Mo (Im-3m), step along [001] on the (110) surface, unreconstructed, one layer high, from the vicinal (750) surface with terraces 13.3 Å wide; LDA on rescaled PBEsol geometries (remark: the same calculation in r2SCAN+rVV10 missed its lab check); step formation energy E_step per unit cell along the step: 681 meV; formation energy per unit length of step edge: 218.9 meV/Å
CoSi2, A step (close-packed, with a square microfacet) on the (111) surface, fluorite structure, unreconstructed, terrace ending in a whole Si-Co-Si layer, one layer high, from the vicinal (335) surface with terraces 11.9 Å wide, second lowest-energy edge termination in PBEsol at midway chemical potentials, whose least coordinated atom is Si with 5 neighbours, stoichiometric; RPBE on rescaled PBEsol geometries (remark: the same calculation in r2SCAN+rVV10 missed its lab check); step formation energy E_step per unit cell along the step: 992 meV; formation energy per unit length of step edge: 260.5 meV/Å